Computed values

- CdGaCl4 (P-1): r²SCAN+rVV10 hole mass 23° off [111̄] 4.1 m_e, hole mass 19° off [11̄0] 6.8 m_e, hole mass 4° off [011] 12 m_e
- Sc₂InO (Cmcm): r²SCAN average Sc Bader charge 1.54 e, average In Bader charge -1.56 e, average O Bader charge -1.52 e
- Ba₅SnBi₂ (Pnma): r²SCAN+rVV10 elastic constant C44 19.0 GPa, elastic constant C55 12.6 GPa, elastic constant C66 17.9 GPa
- Cu₂GeTe₂S (Imm2): r²SCAN avg. Bader vol. (Cu) 15.7 Å³, avg. Bader vol. (Ge) 19.2 Å³, avg. Bader vol. (Te) 33.7 Å³, avg. Bader vol. (S) 24.4 Å³
- LaAgTeS (R3̄m): r²SCAN+rVV10 band gap pressure coefficient 19.9 meV/GPa, calculated volume deformation potential of the band gap aV -1.17 eV, calculated direct-gap volume deformation potential aV -0.81 eV, hydrostatic bulk modulus 58.6 GPa
- GdAuSi (P6₃/mmc): r²SCAN electronic density of states N(EF) with SO coupling 0.33 per eV per atom
- TaCoAl₅ (P4/mmm): r²SCAN worst-axis resistivity scaling figure of merit ρ0 × λ 22.7 ×10⁻¹⁶ Ω m²
- La₂PdPtGe₄ (Amm2): r²SCAN K0 101 GPa
- Rb₆AuI₂Br₃ (C2/m): r²SCAN+rVV10 dNN(Rb–Br) 3.41 angstrom, dNN(Rb–Au) 3.50 angstrom, dNN(Rb–I) 3.58 angstrom
- Fr3TiCl6 (C2/c): r²SCAN+U+rVV10 energy above hull (E_hull) 25 meV per atom, ρ_calc 4.08 g/cm³, spin-orbit-corrected formation energy per atom -2.134 eV/atom
- V₃OF₁₁ (P1̄): r²SCAN+U+rVV10 magnetic moment per atom 0.00 μB/atom
- RbNpVBr₆ (P3̄1c): r²SCAN+U+rVV10 electron DOS effective mass 18 m_e, Nc at room temperature 2e+21 per cm³, ΔE to next CB (same spin) 0.00 eV, density-of-states mass md* for holes 14 m_e, valence-band effective DOS at room temperature 1.3e+21 per cm³, spacing between the uppermost valence band and the next one of like spin 0.00 eV
- Ba₂Rh₃AgBi₄ (P4̄m2): r²SCAN+rVV10 plasma frequency 3.74 eV, rms Fermi velocity ⟨v_F²⟩^(1/2) 4.64 ×10⁵ m/s, bulk resistivity × electron mean free path 16.9 ×10⁻¹⁶ Ω m², smallest principal plasma frequency 2.69 eV, largest principal plasma frequency 4.17 eV, ρ0λ along the best axis 13.8 ×10⁻¹⁶ Ω m²
- LaMgNi8B2 (P6/mmm): r²SCAN volume 12.1 A^3/atom
- Sr₂SnSbAs (P2₁/m): r²SCAN + spin-orbit coupling SOC-induced valence-band spin splitting 0.00 meV, valence-band linear Rashba/Dresselhaus spin-splitting coefficient 0.00 eV Å, spin-orbit-induced spin splitting in the conduction band 0.00 meV, conduction band spin splitting parameter αc 0.00 eV Å
- HfV₆Ge₆ (P6/mmm): r²SCAN unscreened intraband plasma energy 2.45 eV, lowest bare plasma energy over all polarisations 2.22 eV, lowest plasmon energy 19.55 eV, solar absorptivity of the opaque material 46 %, visible transmittance T_vis at a film thickness of 10 nm 25 %, hyperbolic bandwidth 0.00 eV